First-principles data

We ran GGA-PBEsol on La/Ta co-substituted rutile TiO2 (1 La and 1 Ta per 8 f.u., each replacing one Ti) (lowest in energy of the configurations sampled, zero-stress P1 structure, undistorted rutile axes a ≤ b, monodomain at 0 K with strain held fixed) (remark: the same calculation in r2SCAN+rVV10 missed its lab check; the rutile cell is partly reconstructed; the cell is polar, so this may be a frozen ferroelectric's response; undoped rutile TiO2 comes out much too soft) and found that its smallest eigenvalue of the static dielectric tensor is 14.1, its intermediate principal static dielectric constant is 41.3 and its static relative permittivity ε_r (maximum principal value) is 44.3.

We ran LDA on an anatase cell of 8 TiO2 units with 5 of its titanium atoms replaced by zirconium (SG P2, 1 SQS cell, unstressed, ideal-anatase axes a ≤ b, 1 domain, 0 K, const. strain) (remark: the same calculation in r2SCAN+rVV10 missed its lab check) and found that its smallest eigenvalue of the static dielectric tensor is 17.8, its intermediate principal static dielectric constant is 25.0 and its static relative permittivity ε_r (maximum principal value) is 25.8.

We ran r2SCAN+rVV10 with PBEsol's Born charges and ε∞ on the perovskite modification of PbSnO3 (fully relaxed, space group R3c, pseudocubic a ≤ b ≤ c, single-domain response at constant strain, 0 K) (remark: not checked against measurements; the cell is polar, so this may be a frozen ferroelectric's response) and found that its smallest eigenvalue of the static dielectric tensor is 56.1, its intermediate principal static dielectric constant is 70.6 and its static relative permittivity ε_r (maximum principal value) is 71.1.

When perovskite-phase CaTiO3 with Zr occupying 4 of the Ti sites in 8 formula units (single quasirandom supercell, lattice fixed at its zero-stress parameters, P1 symmetry, a ≤ b ≤ c in pseudocubic notation, single-domain state at 0 K) is calculated with LDA (remark: the same calculation in r2SCAN+rVV10 missed its lab check; the cell is polar, so this may be a frozen ferroelectric's response; r2SCAN+rVV10 overestimates undoped CaTiO3's permittivity), the smallest eigenvalue of the static dielectric tensor is 38.4, the intermediate principal static dielectric constant is 46.0 and the static relative permittivity ε_r (maximum principal value) is 76.9.

When perovskite CaTiO3 ((001) film at +2% biaxial strain, space group Pmn21, pseudocubic axes a ≤ b, single domain at 0 K and fixed strain) is calculated with r2SCAN+rVV10 with PBEsol's Born charges and ε∞ (remark: this method missed its lab check; the cell is polar, so this may be a frozen ferroelectric's response; r2SCAN+rVV10 overestimates undoped CaTiO3's permittivity), the smallest eigenvalue of the static dielectric tensor is 54.0, the intermediate principal static dielectric constant is 78.9 and the static relative permittivity ε_r (maximum principal value) is 82.3.

We ran LDA on perovskite-phase BaTiO3 with Zr occupying 3 of the Ti sites in 8 formula units (one quasi-random cell, stress-free, space group Cm, pseudocubic axes a ≤ b ≤ c, single domain at 0 K and fixed strain) (remark: the same calculation in r2SCAN+rVV10 missed its lab check; the cell is polar, so this may be a frozen ferroelectric's response) and found that its smallest eigenvalue of the static dielectric tensor is 45.6, its intermediate principal static dielectric constant is 57.1 and its static relative permittivity ε_r (maximum principal value) is 63.4.

We ran r2SCAN+rVV10 with PBEsol's Born charges and ε∞ on perovskite CaTiO3 with 1 Y for Ca and 1 Al for Ti in 8 formula units (one quasi-random cell, stress-free, space group P1, pseudocubic axes a ≤ b ≤ c, single domain at 0 K and fixed strain) (remark: this method missed its lab check; the cell is polar, so this may be a frozen ferroelectric's response; r2SCAN+rVV10 overestimates undoped CaTiO3's permittivity) and found that its smallest eigenvalue of the static dielectric tensor is 95.4, its intermediate principal static dielectric constant is 118 and its static relative permittivity ε_r (maximum principal value) is 146.

We ran GGA-PBEsol on CaTiO3 perovskite with 2 N on O sites and 1 oxygen vacancy per 8 f.u. (0 K clamped monodomain response, lowest-energy atomic arrangement found, zero-stress geometry in P1, axes a_pc ≤ b_pc ≤ c_pc) (remark: the same calculation in r2SCAN+rVV10 missed its lab check; the cell is polar, so this may be a frozen ferroelectric's response; r2SCAN+rVV10 overestimates undoped CaTiO3's permittivity) and found that its smallest eigenvalue of the static dielectric tensor is 103, its intermediate principal static dielectric constant is 132 and its static relative permittivity ε_r (maximum principal value) is 183.

When H-doped perovskite CaTiO3 (2 interstitial H, 1 Ca-site vacancy in 8 formula units) (0 K clamped monodomain response, lowest-energy atomic arrangement found, zero-stress geometry in P1, axes a_pc ≤ b_pc ≤ c_pc) is calculated with r2SCAN+rVV10 with PBEsol's Born charges and ε∞ (remark: this method missed its lab check; the cell is polar, so this may be a frozen ferroelectric's response; r2SCAN+rVV10 overestimates undoped CaTiO3's permittivity), the smallest eigenvalue of the static dielectric tensor is 37.7, the intermediate principal static dielectric constant is 81.9 and the static relative permittivity ε_r (maximum principal value) is 140.

We ran LDA on Nd/Ta co-substituted rutile TiO2 (1 Nd and 1 Ta per 8 f.u., each replacing one Ti) (lowest in energy of the configurations sampled, zero-stress P1 structure, undistorted rutile axes a ≤ b, monodomain at 0 K with strain held fixed) (remark: the same calculation in r2SCAN+rVV10 missed its lab check; functionals give different forms of the rutile cell; a very soft mode makes the permittivity uncertain along one axis; functionals disagree over twofold along one direction; the cell is polar, so this may be a frozen ferroelectric's response; undoped rutile TiO2 comes out much too soft) and found that its smallest eigenvalue of the static dielectric tensor is 66.2, its intermediate principal static dielectric constant is 77.3 and its static relative permittivity ε_r (maximum principal value) is 162.

When the perovskite modification of SrCeO3 (Pnma, relaxed to zero stress, pseudocubic a ≤ b ≤ c, monodomain, T = 0 K, strain held fixed) is calculated with r2SCAN+rVV10 with PBEsol's Born charges and ε∞, the smallest eigenvalue of the static dielectric tensor is 21.8, the intermediate principal static dielectric constant is 22.8 and the static relative permittivity ε_r (maximum principal value) is 32.8.

We ran r2SCAN+rVV10 with PBEsol's Born charges and ε∞ on a rutile TiO2/ZrO2 (110) superlattice (3 and 1 cation planes in turn, stress-free, space group Pm, the ideal rutile cell's axes a ≤ b, single domain at 0 K and fixed strain) (remark: this method missed its lab check; the rutile cell can't hold a distortion that may lower it; functionals give different space groups; the cell is polar, so this may be a frozen ferroelectric's response; undoped rutile TiO2 comes out much too soft) and found that its smallest eigenvalue of the static dielectric tensor is 27.1, its intermediate principal static dielectric constant is 107 and its static relative permittivity ε_r (maximum principal value) is 179.

We ran GGA-PBEsol on a perovskite SrHfO3 supercell of 8 formula units with 1 Hf replaced by Ga and 1 H added interstitially (0 K clamped monodomain response, lowest-energy atomic arrangement found, zero-stress geometry in P1, axes a_pc ≤ b_pc ≤ c_pc) (remark: the same calculation in r2SCAN+rVV10 missed its lab check) and found that its smallest eigenvalue of the static dielectric tensor is 24.9, its intermediate principal static dielectric constant is 27.3 and its static relative permittivity ε_r (maximum principal value) is 34.2.

We ran r2SCAN+rVV10 with PBEsol's Born charges and ε∞ on rutile-structured TiO2 with 2 yttrium substituted for titanium and 1 missing oxygen atom per 16 formula units (lowest in energy of the configurations sampled, zero-stress P1 structure, undistorted rutile axes a ≤ b, monodomain at 0 K with strain held fixed) (remark: this method missed its lab check; the rutile cell is partly reconstructed; the rutile cell can't hold a distortion that may lower it; the cell is polar, so this may be a frozen ferroelectric's response; undoped rutile TiO2 comes out much too soft) and found that its smallest eigenvalue of the static dielectric tensor is 35.4, its intermediate principal static dielectric constant is 81.0 and its static relative permittivity ε_r (maximum principal value) is 138.

When perovskite NdLuO3 (stress-free, space group Pnma, pseudocubic axes a ≤ b ≤ c, single domain at 0 K and fixed strain) is calculated with r2SCAN+rVV10 with PBEsol's Born charges and ε∞, the smallest eigenvalue of the static dielectric tensor is 21.0, the intermediate principal static dielectric constant is 24.5 and the static relative permittivity ε_r (maximum principal value) is 28.0.

We ran r2SCAN+rVV10 with PBEsol's Born charges and ε∞ on Al/Ta co-substituted rutile TiO2 (1 Al and 1 Ta per 8 f.u., each replacing one Ti) (lowest in energy of the configurations sampled, (110) film fully strained on MoO2, Cm structure, undistorted rutile axes a ≤ b, monodomain at 0 K with strain held fixed) (remark: this method missed its lab check; for one orientation of the dopants; the cell is polar, so this may be a frozen ferroelectric's response; undoped rutile TiO2 comes out much too soft) and found that its smallest eigenvalue of the static dielectric tensor is 38.0, its intermediate principal static dielectric constant is 61.8 and its static relative permittivity ε_r (maximum principal value) is 79.3.

When Al/Ta co-substituted rutile TiO2 (1 Al and 1 Ta per 16 f.u., each replacing one Ti) (lowest arrangement found, stress-free, space group Fmmm, the ideal rutile cell's axes a ≤ b, single domain at 0 K and fixed strain) is calculated with GGA-PBEsol (remark: the same calculation in r2SCAN+rVV10 missed its lab check; functionals disagree over twofold along one direction; undoped rutile TiO2 comes out much too soft), the smallest eigenvalue of the static dielectric tensor is 297, the intermediate principal static dielectric constant is 399 and the static relative permittivity ε_r (maximum principal value) is 570.

When rutile TiO2 with 2 B for Ti and 1 O vacancy in 16 formula units (lowest arrangement found, stress-free, space group P1, the ideal rutile cell's axes a ≤ b, single domain at 0 K and fixed strain) is calculated with GGA-PBEsol (remark: the same calculation in r2SCAN+rVV10 missed its lab check; the cell is polar, so this may be a frozen ferroelectric's response; undoped rutile TiO2 comes out much too soft), the smallest eigenvalue of the static dielectric tensor is 73.0, the intermediate principal static dielectric constant is 101 and the static relative permittivity ε_r (maximum principal value) is 102.

We ran LDA on a (001) superlattice of rock-salt MgO and BeO (2 and 1 cation planes in turn, stress-free, space group Cmc21, pseudocubic axes a ≤ b, single domain at 0 K and fixed strain) (remark: not checked against measurements; the rock-salt cell is probably only metastable; functionals give different forms of the rock-salt cell; functionals disagree over twofold along one direction; functionals give different space groups; r2SCAN+rVV10 misses the rise in permittivity seen in real (Be,Mg)O films) and found that its smallest eigenvalue of the static dielectric tensor is 10.4, its intermediate principal static dielectric constant is 10.5 and its static relative permittivity ε_r (maximum principal value) is 33.8.

When rutile TiO2 with 4 Ga_Ti and 2 V_O per 8-f.u. cell (lowest in energy of the configurations sampled, zero-stress P1 structure, undistorted rutile axes a ≤ b, monodomain at 0 K with strain held fixed) is calculated with r2SCAN+rVV10 with PBEsol's Born charges and ε∞ (remark: this method missed its lab check; the rutile cell is probably only metastable; undoped rutile TiO2 comes out much too soft), the smallest eigenvalue of the static dielectric tensor is 21.2, the intermediate principal static dielectric constant is 25.2 and the static relative permittivity ε_r (maximum principal value) is 36.3.

When rutile-structured TiO2 with Ti-site Hf substitution (1 in 8 f.u.) ((101) epilayer on IrO2 with no misfit relaxation, P-1 structure, axes of the rutile prototype, monodomain, 0 K, strain held constant) is calculated with r2SCAN+rVV10 with PBEsol's Born charges and ε∞ (remark: this method missed its lab check; for one orientation of the dopants; undoped rutile TiO2 comes out much too soft), the smallest eigenvalue of the static dielectric tensor is 113, the intermediate principal static dielectric constant is 159 and the static relative permittivity ε_r (maximum principal value) is 383.

We ran GGA-PBEsol on TiO2:Al,F (rutile, 1 Al_Ti + 1 F_O in 8 f.u.) ((101) film with in-plane lattice fixed to SnO2, most favorable arrangement found, P1 symmetry, in the ideal rutile frame, one domain, fixed-cell response at 0 K) (remark: the same calculation in r2SCAN+rVV10 missed its lab check; for one orientation of the dopants; the cell is polar, so this may be a frozen ferroelectric's response; undoped rutile TiO2 comes out much too soft) and found that its smallest eigenvalue of the static dielectric tensor is 38.2, its intermediate principal static dielectric constant is 58.1 and its static relative permittivity ε_r (maximum principal value) is 109.

We ran r2SCAN+rVV10 with PBEsol's Born charges and ε∞ on anatase TiO2 co-doped with 2 In substituting for Ti and 2 interstitial H per 8 formula units (most stable configuration found, cell and ions fully relaxed, P1 symmetry, ideal anatase axes (a ≤ b), single-domain response at fixed strain, T = 0 K) (remark: this method missed its lab check) and found that its smallest eigenvalue of the static dielectric tensor is 20.8, its intermediate principal static dielectric constant is 30.4 and its static relative permittivity ε_r (maximum principal value) is 64.1.

When the perovskite modification of SrTiO3 ((111) film at +3% biaxial strain, space group Cc, pseudocubic axes a ≤ b ≤ c, single domain at 0 K and fixed strain) is calculated with LDA (remark: the same calculation in r2SCAN+rVV10 missed its lab check; the cell is polar, so this may be a frozen ferroelectric's response; omits the quantum motion that keeps real SrTiO3 non-polar), the smallest eigenvalue of the static dielectric tensor is 77.4, the intermediate principal static dielectric constant is 102 and the static relative permittivity ε_r (maximum principal value) is 310.